- saddle point for N diffusing into ferromagnetic Co(0001), N loading 10.5 atoms/nm² (5 per cell), one atom—the most weakly bound—between its preferred sites ≤ 2.15 Å and 2.15–4.3 Å deep, rest of the layer on the surface: rev-vdW-DF2 vibrational frequency of N in the fixed host (lower of two modes across the path) 725 cm⁻¹, vibrational frequency of N in the fixed host (higher of two modes across the path) 742 cm⁻¹